formula, space group, case, method, remark, result
cubic perovskite CdCsF3, -, "In at the Cd position (In_Cd), 1 in 8", DFT (PBEsol), -, unit-cell parameter a 4.476 angstrom; ΔV/V (per-atom volumes) 0.877 %
monoclinic TaHfTe4, P2/m, -, optB88-vdW, doubtful: it includes the strain energy of another functional's geometry, E_form -0.52 eV atom⁻¹